Calculated properties

formula & space group & system & functional & result & experiment \\
\hline
zinc-blende AlP & F-43m & +2.25% biaxial strain in the (001) plane & GW (G0W0@PBEsol) & calculated smallest direct gap 3.620 eV & unstrained AlP (F-43m): smallest direct gap = 3.6 eV (298 K) \\
spinel Rh2MnO4 & - & - & PBE0 & calculated smallest direct gap 3.533 eV; largest local magnetic moment (spin contribution) 4.050 μ_B & - \\